amorphous SiO2 with 4.1 OH per nm², band of the Mo-Cl stretch of Cl bonded to Mo (mixed with the skeletal bend at Si bonded to four O; skeletal bend at Mo bonded to four Cl and two O; 2 modes per cell) at the reacting site before the step O-H* + O-MoCl4* → (O)2MoCl3* + HCl (earlier: MoCl5 binds at O-H and loses Cl as HCl), 1.5 nm² cell / r²SCAN+rVV10 (remark: one small patch, and a learned potential made the glass; less sure, as it couples to atoms that were held) / portion of the band attributable to the stated motion 41 %
Si(100)-(2×1), with one H on each dimer atom, band of the rock of CH3 bonded to C (mixed with the rock of CH2 bonded to C and N; the highest in wavenumber of 4 such; one mode per cell) at the reacting site after the step Si-H* + Hf(NEtMe)4 → Si-Hf(NEtMe)3* + HNEtMe, 1.2 nm² cell / r²SCAN+rVV10 (remark: the product may have lower forms) / portion of the band attributable to the stated motion 22 %